| compound | space group | system | method | result | experimental value |
|---|---|---|---|---|---|
| SnGe2S3 | I4/mmm | - | SevenNet-0 (machine-learned potential) | minimum optical phonon frequency ω_min at the Γ point (imaginary modes negative) -149.4 1/cm | - |
| distrontium stannate | #139 | at the lattice parameters of Sr2TiO4 | DFT (PBEsol) | minimum optical phonon frequency ω_min at the Γ point (imaginary modes negative) 119.5 1/cm | - |
| Al2Pb | Fm-3m | - | DFT (PBE) | minimum optical phonon frequency ω_min at the Γ point (imaginary modes negative) 148.7 1/cm | - |
| MgHgZnTe3 | #156 | ε_biax = -1.5% in the (0001) plane | DFT (PBE) | minimum optical phonon frequency ω_min at the Γ point (imaginary modes negative) 22.00 1/cm | - |
| quartz (silicon dioxide) | #154 | (0001) in-plane biaxial strain of +3%, no out-of-plane cell relaxation | r2SCAN+D3(BJ)-ATM | minimum optical phonon frequency ω_min at the Γ point (imaginary modes negative) 116.5 1/cm; relative permittivity εr (electronic contribution, averaged over directions) 2.334; n_avg (long-wavelength limit, mean over directions) 1.528; birefringence (ne − no) 0.001 | unstrained SiO2 (quartz (amethyst), P3121): size of the birefringence = 0.009 (single crystal); unstrained SiO2 (quartz, P3121): refractive index = 1.54 (natural); unstrained SiO2 (α-quartz, P3121): electronic permittivity = 2.4 |
| Ga5AlAs5Bi | #156 | - | DFT (PBEsol) | minimum optical phonon frequency ω_min at the Γ point (imaginary modes negative) 25.32 1/cm | - |
| wurtzite indium(III) phosphide | - | - | PET-OMat-S (machine-learned potential) | minimum optical phonon frequency ω_min at the Γ point (imaginary modes negative) 52.82 1/cm | - |
| ScAlN2 | C2/m | -2% uniaxial strain along [001] | DFT (PBEsol) | minimum optical phonon frequency ω_min at the Γ point (imaginary modes negative) 226.2 1/cm; relative permittivity εr (electronic contribution, averaged over directions) 8.088 | - |
| GaB12C2 | #166 | - | PET-OMAD-S (machine-learned potential) | minimum optical phonon frequency ω_min at the Γ point (imaginary modes negative) 72.41 1/cm | - |
| gamma-nitrate of potash | - | uniaxial [1-100] strain of +3% | DFT (PBE) | minimum optical phonon frequency ω_min at the Γ point (imaginary modes negative) 63.03 1/cm; relative permittivity εr (electronic contribution, averaged over directions) 2.126; n_avg (long-wavelength limit, mean over directions) 1.458 | unstrained KNO3 (Pnma): refractive index = 1.335 (at 589 nm, lower of two listed indices) |
| WRe | #65 | (100) in-plane biaxial strain of +2%, no out-of-plane cell relaxation | SevenNet-l3i5 (machine-learned potential) | minimum optical phonon frequency ω_min at the Γ point (imaginary modes negative) 53.11 1/cm | - |
| Be | P63/mmc | - | PET-OMAD-S (machine-learned potential) | minimum optical phonon frequency ω_min at the Γ point (imaginary modes negative) 466.2 1/cm | - |